DFT results

Task: estimate the PBEsol+DMFT result for LaYCo2Bi4 intermetallic (P4/nmm, no. 129) (superlattice period 2 + 2).
Answer: largest lasting moment of a d shell in the paramagnet 0.763 μB, largest instantaneous moment of a d shell 1.540 μB and mass enhancement of the quasiparticles 2.405

Task: estimate the MACE-MPA-0 (machine-learned potential) result for Nb4Co4InGa (P4/m) (1 + 1 superlattice).
Answer: elastic Debye temperature 361.3 K